| Compound | Space group | Case | Functional | Remark | Result |
|---|---|---|---|---|---|
| bixbyite indium(III) oxide | Ia3̄ | Si on the In site complexed with a native O interstitial, charge +2, spin 1/2, on the In site with 6 O at a mean 2.19 Å, about C1 symmetry, nucleus: In with 6 O at 2.11 to 2.21 Å, 2.6 Å from the atom with the most spin | DFT-HSE06 | - | NQCC of ¹¹⁵In -116 MHz; asymmetry parameter of the electric-field-gradient (EFG) tensor 0.82; spin density integrated over the atom's Voronoi cell -0.002 electrons; s contribution to the site's PAW-sphere spin magnetisation -0.001 electrons; p-orbital spin population in the atom's PAW sphere -0.002 electrons |
| monoclinic IGZO | P2/m | native O interstitial, Ga and Zn ordered in rows, charge -1, spin 1/2, about Cs symmetry, nucleus: In with 7 O at 2.17 to 2.36 Å, 3.94 Å from the atom with the most spin | DFT-HSE06 | this charge is never the stable one; the state is in doubt | NQCC of ¹¹⁵In 183 MHz; asymmetry parameter of the electric-field-gradient (EFG) tensor 0.55; spin density integrated over the atom's Voronoi cell -0.001 electrons; s contribution to the site's PAW-sphere spin magnetisation -0.003 electrons; p-orbital spin population in the atom's PAW sphere -0.001 electrons; d-orbital spin population in the atom's PAW sphere 0.002 electrons |